{"formula": "SbSiTe3", "sg": "R-3", "case": "gap: HSE06, wavelength: 589, thickness: 500", "xc": "r2SCAN with spin-orbit coupling, by independent particles and with the shift to HSE06's gap, where absorption reaches 1 per μm", "E(α = 1 μm⁻¹) with SOC [eV]": 0.92}